We ran RPBE//rev-vdW-DF2 on the loss of one F atom from adsorbed IrF4 to the Al/Ir-terminated IrAl(110) surface, leaving IrF3* and F* (remark: the saddle has no imaginary mode on a rigid slab; further bonds break past the saddle) and found that its activation barrier from the adsorbed reactant is 0.59 eV.